Computed values

Crystal, Space group, Method, Result
F7OsPb, P-1, r2SCAN+rVV10, largest spin moment within a sphere 1.39 μB
Ag3Ca2Sn, Fmmm, r²SCAN, plasma frequency 3.88 eV; rms Fermi velocity 6.75 ×10⁵ m/s; resistivity times mean free path 23.5 ×10⁻¹⁶ Ω m²; lowest plasma frequency 3.46 eV; highest plasma frequency 4.59 eV; resistivity times mean free path along best axis 16.2 ×10⁻¹⁶ Ω m²
S3SeW2, Pm, HSE, calculated band gap 1.53 eV
Cd2F9Tl3V, P-3m1, r2SCAN+U, mean electron mass 0.54 m_e